Calculated properties

crystal & case & theory & remark & equilibrium defect charge for any Fermi-level position in the band gap of 4H-SiC [e] \\
\hline
F added to a threefold-coordinated Si atom (bonded to three O) near the interface of SiO$_{2}$ with the polar surfaces of 4H-SiC & 4.6 Å into the amorphous SiO2 from interface 1, the Si face, (0001), of 4H-SiC against SiO2 & r2SCAN meta-GGA & one site in one model; shallow levels aren't counted; a lower structure may be missing & 0.00 \\